Computed values

Compound; Symmetry; Case; Theory; Remark; Result
4H-SiC; P6₃mc; B interstitial (Bᵢ), 4H polytype, charge +2, spin 1/2, about C3v symmetry, nucleus: C with 4 Si at 1.87 to 1.89 Å, 2.92 Å from the atom with the most spin, mean of 3 alike; r2SCAN on HSE06 geometries; in a test radical the isotropic part was over 25% off the all-electron value; "isotropic ¹³C hyperfine coupling a 7.27 MHz; axial ¹³C hyperfine coupling b (A∥ = a + 2b) 1.60 MHz"
diamond (C); -; vacancy–H defect pair (V_C–Hᵢ), charge -1, spin 1, about C3v symmetry, nucleus: C with 4 C at 1.54 to 1.55 Å, 2.44 Å from the atom with the most spin, mean of 6 alike; HSE06 hybrid DFT; -; "isotropic ¹³C hyperfine coupling a 14.4 MHz; axial ¹³C hyperfine coupling b (A∥ = a + 2b) 2.00 MHz; net spin on the atom (in its Voronoi cell) 0.030 electrons; net s spin on the atom (in its PAW sphere) 0.004 electrons; net p spin on the atom (in its PAW sphere) 0.019 electrons"